Computed values

At the r2SCAN+rVV10 level, HfZr₂S₆ [P3̄1m] shows a magnetic moment per atom of 0.0 μ_B/atom.
At the r2SCAN+D4 level, GeTaF₉ [R3̄] shows a magnetic moment per atom of 0.0 μ_B/atom.